First-principles data

compound, case, functional, remark, electronic energy of the product complex relative to the separated reactants [kJ/mol]
the aqueous cleavage of the Al-O bond of Al(OH)2(H2O)-OSi(OH)3 (a cluster model of a silicate of Al) by oxalic acid, "3 further explicit waters, etchant at 1 mol/L, a path on which the metal first binds the new group", ωB97M-V/SMD//B3LYP-D4, "this method missed its lab check; includes the metal's uptake of water; the metal may hold too few waters; forms with a further bridge, which can be much lower, were left out", -148.7
the aqueous cleavage of the Si-O bond of Si(CH2CH2CF3)(OH)2-OSiH3 (a cluster model of a low-k film or a silane's monolayer) by HF, "3 further explicit waters, etchant at 1 mol/L, associative path", ωB97M-V/SMD//B3LYP-D4, this method missed its lab check, -52.3